Simulation summary

AuSb$_{2}$S$_{2}$ in P2$_{1}$/m; r2SCAN+rVV10; lattice constant a: 7.469 Å; b: 3.848 Å; cell parameter along the c axis: 8.979 Å; crystal density: 7.072 g/cm3; mean nearest-neighbor separation: 2.516 Å; angle between the a and c axes of the conventional cell: 113.3 degrees
Li$_{2}$ZnGeO$_{4}$(110) surface in Pmn2$_{1}$, 8.2-Å-thick slab; r²SCAN; EA: 2.54 eV
MnFe5Co2 in Cmm2, (010) surface, 5.9 Å film; PBEsol (remark: doubtful: the cells may be in different spin or electronic states, so their differences needn't come from the stated change); D(E) averaged from about 0.2 eV below to about 0.2 eV above E$_{F}$: 1.115 states/eV per atom; DOS spin polarization near E$_{F}$: -33.70 %
Ga$_{8}$N$_{3}$P$_{3}$Sb$_{2}$ in Pm, neutral v$_\text{Ga}$ defect (site 2 of 8), calculated in a cell of 32 atoms; PBEsol; D(E) averaged from about 0.4 eV below to about 0.4 eV above E$_{F}$: 0.139 states/eV per atom
Ti$_{2}$Co$_{6}$B(111) surface in Fm$\bar{3}$m, 4.2-Å-thick slab; r²SCAN (remark: doubtful); D(E) averaged from about 0.2 eV below to about 0.2 eV above E$_{F}$: 0.834 states/eV per atom; DOS spin polarization near E$_{F}$: -63.55 %; largest atomic spin magnetic moment: 1.321 μ_B
YNi$_{4}$Sn$_{6}$(001) surface in I$\bar{4}$2m, 9.3-Å-thick slab; HSE06; D(E) averaged from about 0.2 eV below to about 0.2 eV above E$_{F}$: 0.419 states/eV per atom
VPt$_{2}$S$_{4}$Te$_{2}$ in P$\bar{1}$, neutral Va$_\text{Pt}$ defect, calculated in a cell of 36 atoms; rVV10; D(E) averaged from about 0.4 eV below to about 0.4 eV above E$_{F}$: 0.473 states/eV per atom; DOS spin polarization near E$_{F}$: 20.76 %; net spin magnetization integrated over the cell: 1.063 μ_B; largest atomic spin magnetic moment: 0.938 μ_B
Sr$_{2}$BiF$_{2}$ in I4/mmm, neutral v$_\text{Bi}$ defect, 25 atoms per supercell, pure elements as reference; PBEsol; formation energy E$_{f}$: 1.35 eV
Sn$_{2}$As$_{2}$Te$_{5}$ in P$\bar{3}$m1, I$_\text{Te}$ defect (next to 3 As), 1 out of 20; LDA (remark: doubtful: it includes the strain energy of another functional's geometry); substitution energy: -0.19 eV
AgCdInSe3 in Cm, (010) surface, 8.5 Å film; r²SCAN; computed direct band gap: 1.476 eV
1T-VS2 in P-3m1; PBEsol+DMFT; largest long-lived d-shell local moment in the paramagnetic state: 0.456 μ_B; maximum instantaneous local moment of a d shell: 1.843 μ_B
Pb$_{4}$Se$_{3}$Te(100) surface in P2$_{1}$/m, 10.1-Å-thick slab; BLYP (remark: doubtful: it includes the strain energy of another functional's geometry); surface energy σ: 0.21 J m⁻²